{"formula": "Ra2ScBiO6", "sg": "Fm-3m", "xc": "GGA-PBEsol", "volumetric mass density [g cm⁻³]": 8.877, "mean distance to the closest neighbouring atom [Å]": 2.280, "lattice parameter a [Å]": 8.435, "avg. NN distance at the Sc site (6 neighbors) [Å]": 2.103}
{"formula": "K4BaSnSe2Te2", "sg": "Pm", "xc": "PET-OMat-S+D3(BJ) (machine-learned potential)", "remark": "without LO-TO splitting", "highest-frequency Γ mode without LO–TO splitting [cm⁻¹]": 224}